compound & symmetry & system & method & volume [Å³ per atom] \\
\hline
Co3 Fe1 & Pm-3m, no. 221 & - & optB88-vdW & 11 \\
Nb1 O4 V1 & Cm, no. 8 & - & PET-OMat-S (machine-learned potential) & 13 \\
As1 Ga4 In1 Sb4 & R3m, no. 160 & (0001) in-plane biaxial strain of -2% & PET-OMat-S (machine-learned potential) & 29 \\
LaYCr2O6 & R3 & at 7.5 GPa & DFT-PBE & 11 \\